DFT results

Crystal  Symmetry  Case  Method  Remark  Result
InAlBSb3(010) surface  No. 44  8.3 Å thick film  r2SCAN+D3(BJ)  -  electronic DOS in a window of about ±0.2 eV centered on the Fermi energy 0.120 states/eV per atom
Mg6Pt5Ag(001) surface  No. 10  13.7 Å thick film  GGA-PBEsol  -  electronic DOS in a window of about ±0.2 eV centered on the Fermi energy 0.287 states/eV per atom
Ag4Cu  -  (0001) slab, parent-cubic {111} orientation, thickness of about 11 Å, with replacement of the outermost silver by lithium  DFT-LDA  -  electronic DOS in a window of about ±0.2 eV centered on the Fermi energy 0.387 states/eV per atom
BaAu4As2(100) surface  No. 12  8.0 Å thick film  GGA-PBEsol  -  electronic DOS in a window of about ±0.2 eV centered on the Fermi energy 0.237 states/eV per atom
IrRhAl4  -  (010) slab, thickness: approx. 7 Å, indexing: ordered cell, substitution: Pt for outermost Al  HSE06 hybrid DFT  -  electronic DOS in a window of about ±0.2 eV centered on the Fermi energy 0.439 states/eV per atom
bcc tantalum(001) surface  -  8.2 Å thick film  WC  -  electronic DOS in a window of about ±0.2 eV centered on the Fermi energy 0.820 states/eV per atom
MoFePtNi  -  (100) slab, about 7 Å thick, with manganese in place of the outermost iron  r2SCAN meta-GGA  doubtful  electronic DOS in a window of about ±0.2 eV centered on the Fermi energy 0.811 states/eV per atom; spin polarization near E_F -4.73 %; maximum spin magnetic moment on a single atom 4.056 μ_B
BaAu3Bi3(0001) surface  No. 176  9.6 Å thick film  HSE06 hybrid DFT  -  electronic DOS in a window of about ±0.2 eV centered on the Fermi energy 0.293 states/eV per atom
Sc6Ag5Sn  -  (001) slab, parent-cubic {110} orientation, thickness of about 7 Å, with replacement of the outermost silver by cadmium  r2SCAN meta-GGA  -  electronic DOS in a window of about ±0.2 eV centered on the Fermi energy 1.085 states/eV per atom
ErOs2Si2  I4/mmm  (100) surface, 6.2 Å film  GGA-PBEsol  -  electronic DOS in a window of about ±0.2 eV centered on the Fermi energy 2.018 states/eV per atom; spin polarization near E_F -67.39 %; maximum spin magnetic moment on a single atom 2.583 μ_B
Ag3Sn(100) surface  No. 44  7.8 Å thick film  GGA-PBEsol  -  electronic DOS in a window of about ±0.2 eV centered on the Fermi energy 0.358 states/eV per atom
Ba3IrO6  -  (010) slab, thickness: approx. 12 Å, indexing: ordered cell, substitution: Se for outermost O  GGA-PBEsol  -  electronic DOS in a window of about ±0.2 eV centered on the Fermi energy 0.378 states/eV per atom; spin polarization near E_F -90.77 %; maximum spin magnetic moment on a single atom 1.080 μ_B
ScTeSe4  No. 12  2D form, number of layers: 3  rVV10  doubtful: the cells may differ in a second way, such as a distortion that only some of them made, so their differences needn't come from the stated change  electronic DOS in a window of about ±0.2 eV centered on the Fermi energy 0.311 states/eV per atom
Sc6Sn2O  P-3m1  (0001) surface, 20.4 Å film  HISS  -  electronic DOS in a window of about ±0.2 eV centered on the Fermi energy 0.743 states/eV per atom
Ti5Sb(100) surface  No. 65  12.0 Å thick film  HSE06 hybrid DFT  -  electronic DOS in a window of about ±0.2 eV centered on the Fermi energy 0.732 states/eV per atom
TaPtSe5  No. 63  2D form, number of layers: 2  rev-vdW-DF2  -  electronic DOS in a window of about ±0.2 eV centered on the Fermi energy 0.258 states/eV per atom
Mn2PAs(010) surface  No. 31  10.6 Å thick film  DFT-LDA  -  electronic DOS in a window of about ±0.2 eV centered on the Fermi energy 0.635 states/eV per atom; spin polarization near E_F -2.69 %; maximum spin magnetic moment on a single atom 2.893 μ_B
Sc4Rh2CuZn  R-3m  (10-10) surface, 6.6 Å film  SG4  -  electronic DOS in a window of about ±0.2 eV centered on the Fermi energy 0.800 states/eV per atom
YGa3(111) surface  No. 221  14.6 Å thick film  vdW-DF-cx  -  electronic DOS in a window of about ±0.2 eV centered on the Fermi energy 0.373 states/eV per atom
Ag7Cu2(100) surface  No. 12  8.6 Å thick film  BEEF-vdW  -  electronic DOS in a window of about ±0.2 eV centered on the Fermi energy 0.267 states/eV per atom
LaYNi2Ge4(110) surface  No. 38  7.4 Å thick film  r2SCAN meta-GGA  -  electronic DOS in a window of about ±0.2 eV centered on the Fermi energy 0.549 states/eV per atom
PtAg3(11-20) surface  No. 166  5.6 Å thick film  GGA-PBEsol  -  electronic DOS in a window of about ±0.2 eV centered on the Fermi energy 0.431 states/eV per atom
LaPt2SnP(110) surface  No. 129  8.9 Å thick film  r2SCAN meta-GGA  -  electronic DOS in a window of about ±0.2 eV centered on the Fermi energy 0.591 states/eV per atom
Ni3Cu7(110) surface  No. 12  10.2 Å thick film  r2SCAN+rVV10  -  electronic DOS in a window of about ±0.2 eV centered on the Fermi energy 0.702 states/eV per atom
Y2ScGa6(10-10) surface  No. 191  19.0 Å thick film  mBEEF  -  electronic DOS in a window of about ±0.2 eV centered on the Fermi energy 0.473 states/eV per atom
Sc5AsSe5(100) surface  No. 12  5.7 Å thick film  r2SCAN meta-GGA  -  electronic DOS in a window of about ±0.2 eV centered on the Fermi energy 0.413 states/eV per atom
La4YSe5  I4/m  -  HSE12s  -  electronic DOS in a window of about ±0.2 eV centered on the Fermi energy 0.448 states/eV per atom
Sc4ZrZn  P4/mmm  -  r2SCAN+D3(BJ)-ATM  -  electronic DOS in a window of about ±0.2 eV centered on the Fermi energy 1.149 states/eV per atom
PdNiSn  No. 11  -  SG4  -  electronic DOS in a window of about ±0.2 eV centered on the Fermi energy 0.400 states/eV per atom
TaSi(001) surface  No. 198  5.0 Å thick film  GGA-PBEsol  -  electronic DOS in a window of about ±0.2 eV centered on the Fermi energy 0.645 states/eV per atom
C14 Be2Re(10-10) surface  -  3.8 Å thick film  PBEsol+SOC  -  electronic DOS in a window of about ±0.2 eV centered on the Fermi energy 0.565 states/eV per atom
TaPt2  -  (001) slab, about 10 Å thick, with silver in place of the outermost platinum  DFT-LDA  -  electronic DOS in a window of about ±0.2 eV centered on the Fermi energy 0.754 states/eV per atom